At the PBEsol on r2SCAN geometries level, the recoil ejection of Hf from the surface of m-HfO2(-111) + 0.8 HF nm⁻² (added to the bare surface) (Hf pushed directly away from the surface along its normal, 6 Hf-O and 1 Hf-F bonds holding it, 1.71 Å beneath the uppermost atom, 1.31 nm² cell at 0 K) (remark: not checked against measurements) shows an energy to remove a neutral Hf atom to infinity without relaxation of 25.88 eV.

At the PBEsol on r2SCAN geometries level, the recoil ejection of SiCl from the surface of Si(110), with one H on each top Si atom, then modified (added HCl: 0.8 per nm²) (kick along the outward normal to the group SiCl as a whole, which has 3 Si-Si bonds to the surface and whose Si lies 2.59 Å below the highest atom, 1.25 nm² cell at 0 K) (remark: the same calculation in r2SCAN missed its lab check on differences between elements' cohesive energies) shows a neutral SiCl removal energy at frozen geometry of 6.62 eV.